DFT results

The initial uptake of tricarbonyl(trimethylenemethane)ruthenium after the inhibitor trimethoxy(propyl)silane (100 Pa; a full layer wherever it stays) on bare C54-TiSi2(001) surface relative to amorphous SiO2 (OH density 4.1 nm⁻²) (precursor pressure at the surface 10 Pa) was studied in transition-state theory on optB88-vdW//r²SCAN+rVV10 (no better than guessing on published processes) (remark: r2SCAN+rVV10 missed its lab check on sticking probabilities; first steps on ideal surfaces, not a film's selectivity; one patch of a glass that a learned potential made; the limits are for a further step that takes 1 s or no time; the reference surface relaxed to a lower form; the slab has a lower form; this approach missed its lab check on selectivity; uptake on TiSi2(001) is rough), where its lower limit of log10(uptake rate on TiSi2(001) / uptake rate on SiO2) at 150 °C equals -0.5, its lower limit of log10(uptake rate on TiSi2(001) / uptake rate on SiO2) at 250 °C equals 8.3, its upper bound on log10(r_TiSi2(001)/r_SiO2) at 150 °C equals 4.1 and its upper bound on log10(r_TiSi2(001)/r_SiO2) at 250 °C equals 14.6.